DFT results

BLYP gives HfMoS4 (space group P-6m2) (remark: doubtful: it includes the strain energy of another functional's geometry) a formation energy from the elements of -0.98 eV per atom.
HSEsol gives Mg4HfSnSi2N8 (space group P1) a computed minimum direct band gap of 3.933 eV.
DFT-LDA gives Pb2AlNbO6 (space group P4/mmm) (remark: doubtful) a mean electronic dielectric constant ε_∞ of 7.148 and an orientationally averaged refractive index in the long-wavelength limit of 2.674.
PBE+D3(BJ) predicts that W4S7Se (space group Pm) (-2.4% biaxial strain in the (001) plane) has a lattice parameter along the a axis of 5.355 Å, a cell parameter along the b axis of 3.093 Å, a unit-cell parameter c of 12.34 Å, a crystallographic density D_x of 8.441 g cm⁻³, an average nearest-neighbor distance ⟨d_NN⟩ of 2.403 Å and a shortest W nearest-neighbour distance of 2.388 Å.
DFT (PBE) gives Be2YN2Cl (space group P-6m2) (on the lattice of Be2ScN2Cl) an average nearest-neighbor distance ⟨d_NN⟩ of 1.937 Å and a ⟨d⟩ from the Y site to its 6 NNs of 2.316 Å.
DFT (PBE) predicts that ordered AlP0.5As0.5 (space group P3m1) (+3% isotropic strain within the (0001) plane) has a lowest q = 0 optical phonon frequency ν_opt (minus sign if imaginary) of 89.46 cm^-1.
DFT (PBE) gives CaHBr (space group P63/mmc) a lowest q = 0 optical phonon frequency ν_opt (minus sign if imaginary) of 69.48 cm^-1 and a mean electronic dielectric constant ε_∞ of 4.178.
DFT-LDA gives ordered GaTe0.5Se0.5 (space group P6_3mc) (remark: doubtful) a CBM effective mass of 0.08 m0.